First-principles data

[PBEsol] Al1 Ga1 N1 P1 in I-4m2 (remark: doubtful: the cell and its end members may not have kept one structure): energy relative to the composition-weighted average of Ga₂PN and Al₂PN in their P4/mmm forms = 10.7 meV per atom
[PET-OMAD-S (machine-learned potential)] Al3 Ga1 N2 P2 in I4/mmm (remark: doubtful: the cell and its end members may not have kept one structure): energy relative to the composition-weighted average of Ga₂PN and Al₂PN in their P4/mmm forms = -12.6 meV per atom